First-principles data

Formula & Symmetry & Method & Result & lab value \\
\hline
RbCaF3 & Pm-3m & r²SCAN & formation energy relative to the convex hull 0.0 meV/atom; cohesive energy Ec 4.81 eV atom⁻¹; ρ 3.44 g/cm^3 & density = 3.429 g/cm³ (cubic perovskite, 298 K, X-ray density) \\
Ca(NH2)2 (calcium amide) & P2_1/c, no. 14 & r²SCAN & formation energy relative to the convex hull 0.0 meV/atom; cohesive energy Ec 3.68 eV atom⁻¹; ρ 1.78 g/cm^3 & Ca(NH2)2 (anatase type, I41/amd): density = 1.74 g/cm³ (pycnometry) \\
RuO(SO4) & C2/c, no. 15 & r²SCAN & formation energy relative to the convex hull 9 meV/atom; cohesive energy Ec 4.56 eV atom⁻¹; ρ 4.40 g/cm^3 & - \\
pseudo-hollandite TlCr5S8 & - & r²SCAN & formation energy relative to the convex hull 0.0 meV/atom; cohesive energy Ec 4.10 eV atom⁻¹; ρ 4.61 g/cm^3; formation energy per atom including spin-orbit coupling -1.003 eV atom⁻¹ & - \\
Rb2Co(H2P2O7)2·2H2O & P-1 & r2SCAN+U & formation energy relative to the convex hull 0.0 meV/atom; ρ 2.77 g/cm^3 & - \\
cubic double perovskite Ba2YbTaO6 & - & r²SCAN & formation energy relative to the convex hull 0.0 meV/atom; cohesive energy Ec 6.49 eV atom⁻¹; ρ 8.12 g/cm^3; formation energy per atom including spin-orbit coupling -3.393 eV atom⁻¹ & - \\
KLaTiO4 & P4/nmm, no. 129 & r²SCAN & formation energy relative to the convex hull 0.0 meV/atom; cohesive energy Ec 6.24 eV atom⁻¹; ρ 4.85 g/cm^3 & - \\
Mg2OsH6 & Fm-3m, no. 225 & r²SCAN & formation energy relative to the convex hull 0.0 meV/atom; cohesive energy Ec 3.24 eV atom⁻¹; ρ 5.55 g/cm^3; formation energy per atom including spin-orbit coupling -0.397 eV atom⁻¹ & - \\